{"compound": "AuPd8Sr3", "space_group": "C2/m", "system": "neutral Pd antisite on the Sr site (Pd_Sr) (16-fold site), supercell of 36 atoms", "method": "r2SCAN", "electronic density of states near the Fermi level (within about 0.4 eV) [states/eV per atom]": 0.711}
{"compound": "Y2Ti2Ga2B", "space_group": "C2/m", "method": "TASK", "electronic density of states near the Fermi level (within about 0.4 eV) [states/eV per atom]": 0.643}
{"compound": "In3Rh2Ti3", "space_group": "P-62m", "method": "HISS", "electronic density of states near the Fermi level (within about 0.4 eV) [states/eV per atom]": 0.288}
{"compound": "Au2Zr5HfN2", "space_group": "I4/mmm", "method": "r2SCAN", "electronic density of states near the Fermi level (within about 0.4 eV) [states/eV per atom]": 0.607, "Hill shear modulus [GPa]": 83.71, "Hill Young's modulus E_H [GPa]": 216.1, "Hill-averaged Poisson ratio": 0.290, "polycrystalline longitudinal sound velocity [km s⁻¹]": 5.312, "S-wave velocity of the polycrystalline material [km s⁻¹]": 2.886}
{"compound": "CoIrLaSi2", "space_group": "I-4m2", "method": "optB86b-vdW", "electronic density of states near the Fermi level (within about 0.4 eV) [states/eV per atom]": 0.596}
{"compound": "Al5Ni2Pt2Ru", "space_group": "P4mm", "system": "neutral Pt antisite on the Ni site (Pt_Ni) (14-fold site), supercell of 40 atoms", "method": "r²SCAN+rVV10", "electronic density of states near the Fermi level (within about 0.4 eV) [states/eV per atom]": 0.355}
{"compound": "NbTa3Hf2C6", "space_group": "P-1", "system": "neutral Ta antisite on the Hf site (Ta_Hf), supercell of 24 atoms", "method": "PBEsol", "electronic density of states near the Fermi level (within about 0.4 eV) [states/eV per atom]": 0.298}
{"compound": "Al3Ir2", "space_group": "P-3m1", "system": "neutral native Ir interstitial (Ir_i), supercell of 45 atoms", "method": "r2SCAN", "electronic density of states near the Fermi level (within about 0.4 eV) [states/eV per atom]": 0.421}
{"compound": "Au3Pd", "space_group": "Pmm2", "system": "neutral missing Pd atom (v_Pd), supercell of 32 atoms", "method": "PBEsol", "electronic density of states near the Fermi level (within about 0.4 eV) [states/eV per atom]": 0.373}
{"compound": "NbNi7", "space_group": "P-6m2", "system": "Au substituting for Ni (site 3 of 3), 1 in 21", "method": "LDA", "electronic density of states near the Fermi level (within about 0.4 eV) [states/eV per atom]": 1.321}
{"compound": "ordered Mo1.5W1.5Al4", "space_group": "Amm2", "method": "PBEsol", "electronic density of states near the Fermi level (within about 0.4 eV) [states/eV per atom]": 0.666}
{"compound": "Ni4PtCo2Fe", "space_group": "Pmmm", "system": "Zn substitutional on Fe (Zn_Fe), substituted fraction x = 1/4", "method": "PBEsol", "electronic density of states near the Fermi level (within about 0.4 eV) [states/eV per atom]": 1.139, "degree of spin polarisation around E_F [%]": -55.67, "M_tot per cell [μB]": 33.03, "highest spin magnetic moment among all atomic sites [μB]": 2.701}